## a-InGaZnO4 (cooling rate 3 K/ps), Ga atom (with a share of the trapped electrons; neighbours O at 1.88, 1.88 and 1.97 Å; nearest metal Zn at 2.51 Å; 1.41 Å from the defect) at an O vacancy (charge 0; the missing O was bonded to 2 Ga and 1 Zn; nearest metals Ga at 1.4 Å, Zn at 1.4 Å, Ga at 2.1 Å, Zn at 3.5 Å and Zn at 3.6 Å)
HSE06 ΔSCF on r²SCAN geometries results
remark: not checked against measurements; a learned potential made the glass
Ga 2p chemical shift in binding energy, referenced to the average of all Ga sites in the defect-free film: -0.98 eV